Simulation summary

## gas-phase reaction SnCl3(OAc) → SnCl3 + OAc
a collision-limit estimate on ωB97M-V//PBE0-D3(BJ) results
remark: not checked against measurements
log10 k_∞ (s⁻¹), upper bound, 200 °C: -19.9
log10 k_∞ (s⁻¹), upper bound, 300 °C: -13.0
log10 k_∞ (s⁻¹), upper bound, 400 °C: -8.1

## splitting of SiF3-OGe(OH)3 (model cluster for the oxide of SiGe) at its Si–O bond with OH⁻ as the etchant in aqueous medium, associative attack at 1 molar etchant, with 3 more water molecules included explicitly
r2SCAN-D4/SMD//B3LYP-D4 results
remark: this method missed its lab check
ΔG_RC relative to isolated reactants (T = 25 °C): -28.7 kJ/mol
free energy of TS1 (Si–O formation with H transfer) relative to the isolated reactants at 25 °C: -13.6 kJ/mol
relative Gibbs energy of intermediate 1 (adduct, 25 °C, separated reactants = 0): -86.5 kJ/mol
ΔG of TS2 vs. separated reactants (Si–O formation, 25 °C): -49.3 kJ/mol
ΔG(separated reactants → adduct Int2) at 25 °C: -50.3 kJ/mol
Gibbs free energy of TS3 (3 H transfers) relative to the separated reactants at 25 °C: -35.1 kJ/mol

## RuCpEt(CO)2 adsorbed on amorphous SiO2 with 4.1 OH per nm², 0.69 intact molecules per nm²
r2SCAN+rVV10 results
remark: one small patch, and a learned potential made the glass; the surface is metastable, as it has a lower form
net charge of the adsorbed species by Bader partitioning: 0.02 e
VL shift upon adsorption: -0.36 eV

## cleavage of the Si–N bond of the silicon nitride cluster model Si(NHSiH3)2F-NHSiH3 by H3PO4 in aqueous solution, associative attack at 1 molar etchant, with 3 more water molecules included explicitly
LC-ωPBE-D3(BJ)/SMD//B3LYP-D4 results
remark: this method missed its lab check; ωB97M-V's Si-N barriers are far below those from measured etch rates
effective activation Gibbs energy at 25 °C (maximum rise above the lowest preceding minimum, reactants included): 41.3 kJ/mol
log10 k (Eyring, per bond, k in s⁻¹, 25 °C, 1 M etchant): 5.6

## second saddle point on the path by which water, aided by HF, cleaves the Si–N bond of the silicon nitride model compound SiF3-N(SiH3)2 in aqueous solution, 3 further explicit waters, etchant at 1 mol/L, associative path; at this point: H transfer
ωB97M-V/SMD//B3LYP-D4 results
Wiberg bond index of the Si–N bond to the leaving group: 0.60
q_IAO(central Si): 2.02 e
net atomic charge of the leaving N from IAO population analysis: -1.20 e

## amorphous HfO2 surface with an OH density of 6.7 nm⁻², reaction C5H7O2* + H2 → Hacac + H* at a full inhibitor layer of acetylacetone (enol) (bound by Hacac + OH* → C5H7O2* + H2O; 3.3 per nm²), at a gas pressure of 10 Pa, in a 1.19 nm² simulation cell
transition-state theory on rev-vdW-DF2//r2SCAN+rVV10 results
remark: r2SCAN+rVV10 missed its lab check on layers' densities and losses; a lower path may exist; no saddle was found; one patch of a glass that a learned potential made
log10 of the reactive sticking probability at 250 °C: -17.5

## amorphous Al2O3 surface with an OH density of 7.2 nm⁻², reaction O-H* + AlMe2(OiPr) → O-AlMe(OiPr)* + CH4 (AlMe2(OiPr) = isopropoxodimethylaluminium), 1.11 nm² of surface per supercell
HSE06-D3(BJ)//r2SCAN+rVV10 results
remark: r2SCAN+rVV10 missed its lab check on barriers; includes a surface proton's move; one patch of a glass that a learned potential made; the slab has a lower form
activation energy E_a referenced to the adsorbed state: 0.78 eV

## interstitial O in amorphous In-Ga-Zn oxide (In:Ga:Zn = 1:2:1), at a site where it rests at charge 0 as a peroxide ion, with O bonded to Ga at 1.91 Å, Zn at 1.94 Å, and O bonded to Ga at 1.87 Å, Fermi level at the conduction band minimum, against ½O2
r2SCAN results
remark: a learned potential made the glass; not checked against measurements, and a related check on crystals missed; a single hole may be bound too weakly; one site in one model
defect formation energy, q = -1: -0.24 eV

## gas-phase dissociative ionization e⁻ + InH(OtBu) → InH + OtBu⁺ (rearranged) + 2 e⁻
B2GP-PLYP-D3(BJ)//ωB97X-D3(BJ) results
remark: not checked against measurements
thermochemical onset at 0 K: 7.82 eV

## neutral Cl atom interacting with a neutral As atom in vacuum, for the lowest-energy unrestricted determinant found
scalar-relativistic r2SCAN results
net number of unpaired spins at a separation of 0.5 Å: 4
net number of unpaired spins at a separation of 0.6 Å: 2
net number of unpaired spins at a separation of 0.7 Å: 2
net number of unpaired spins at a separation of 0.8 Å: 2
net number of unpaired spins at a separation of 0.9 Å: 2
net number of unpaired spins at a separation of 1 Å: 2

## gaseous TaBr, name: tantalum monobromide
B2GP-PLYP-D3(BJ)//ωB97X-D3(BJ) results
remark: a ground state's spin is unsure; spin-contaminated
electronic energy difference E(quintet) − E(triplet): 0.10 eV

## an adlayer of acac on Co/Si-terminated CoSi(100), 1.56 nm² cell, acac: acetylacetonate
rev-vdW-DF2 results
Φ at 5.1 adsorbates per nm²: 4.99 eV
mean Bader charge per adsorbate at 5.1 per nm²: -0.88 e

## gallium nitride GaN (P63mc), ordered alloy with Si substituting for 1 of 8 N atoms, WZ structure, P3m1 Ga8N7Si cell, charge state q = 0, tension ∥ [0001], other σ_ij = 0
HSE06 on r2SCAN geometries results
remark: not checked against measurements; earlier instabilities weren't tested
ideal tensile strength estimated at the r2SCAN peak strain: 22.4 GPa

## bare W(110) surface, reaction [C2H5O]* + Hf(OtBu)4 → OtBu* + [C2H5O]Hf(OtBu)3 (Hf(OtBu)4 = tetrakis(tert-butoxo)hafnium) at a full inhibitor layer of ethanol (bound by EtOH → C2H5O* + ½ H2; 6.7 per nm²), less one molecule per cell,, 1.48 nm² of surface per supercell
r2SCAN+rVV10 results
remark: not checked against measurements; from a constrained structure, not a true saddle; the reference layer relaxed to a lower form
TS energy relative to separated reactants: 4.04 eV
activation energy E_a referenced to the adsorbed state: 4.98 eV

## diamond cubic Si (Fd-3m), As on Si's site next to interstitial N, charge +1, spin 1/2, about C1 symmetry, nucleus: Si with 4 Si at 2.37 to 2.46 Å, 3.3 Å from the atom with the most spin
r2SCAN on HSE06 geometries results
remark: this charge is never the stable one
∫(ρ↑ − ρ↓) dV over the atom's Voronoi cell: 0.054 electrons

## F_O in amorphous In-Ga-Zn-O (In:Ga:Zn = 5:1:6), oxygen site, original nearest neighbors: Ga 1.87 Å, Zn 2.02 Å, Zn 2.10 Å, Zn 2.14 Å
HSE06 (relaxed in HSE06) results
remark: a learned potential made the glass; not checked against measurements; one site in one model; may include the glass's own relaxation
charge-state transition level (1+/1−) under the CBM: -0.71 eV